Computed values

K$_{2}$Li$_{2}$HfSe$_{4}$ [#12], (010) surface, 6.0 Å film by HSE06 hybrid DFT -> conduction band minimum below the vacuum level 2.21 eV
NbW$_{4}$CN$_{4}$ [#156], arsenic dopant on a nitrogen site ($\mathrm{As_{N}}$) (site 2 of 4), 1 in 16 by rev-vdW-DF2 (remark: doubtful: it includes the strain energy of another functional's geometry) -> energy of substitution 3.63 eV
IrBiSb [P21/c] by PET-OMat-S (machine-learned potential) -> average volume per atom 24.2 A^3/atom
Y$_{6}$Ga$_{2}$SeS$_{11}$ [#8] by r2SCAN meta-GGA (remark: doubtful) -> orientationally averaged effective hole mass (harmonic average) 0.607 m_e